| crystal | space group | method | net magnetization [Bohr magnetons per atom] |
|---|---|---|---|
| orthorhombic Y3Se2S | Immm | DFT-r2SCAN | 0.00 |
| Cu2RhO2F | Cmcm | DFT-r2SCAN | 0.00 |